Computed values

r2SCAN+rVV10 gives a free-standing (011) film of 8 cation layers cut from polar orthorhombic (Pca21) HfO2 (polar axis c, with 1 × (O added as a peroxide) on each face per 37 Å² cell) (remark: not checked against measurements; includes the effect of the field from its faces' net charge; it may have no barrier to the lower form; only metastable) an excess stress per face along the cell's 5.22 Å edge (positive if tensile) of 0.35 N/m, an excess stress per face perpendicular to the cell's 5.22 Å edge (positive if tensile) of 1.83 N/m and a magnitude of the shear excess stress per face along the cell's 5.22 Å edge of 0.38 N/m.